r²SCAN with HSE06 band edges predicts that an Y$_{\mathrm{Au}}$ center in Au$_{3}$Sb$_{4}$Y$_{3}$ (I$\bar{4}$3d) has a (+2/+1) CTL above the VBM of 0.44 eV, a (+2/+1) CTL below the CBM of 0.53 eV, a (+1/0) CTL above the VBM of 0.89 eV and a (+1/0) CTL below the CBM of 0.08 eV.